- Y6AlN7 (space group C2/m): LDA theoretical bandgap 0.28 eV